Calculated properties

Task: estimate the r2SCAN+D3(BJ) result for a 2D form of 3R-NbS2 (2 layers).
Answer: cleavage energy 0.46 J/m2

Q: What does PET-OMat-S+D3(BJ) (machine-learned potential) give for a 2D form of BiSb3Se3Te3 in Pm, no. 6 (2 layers)?
A: The cleavage energy is 0.41 J/m2.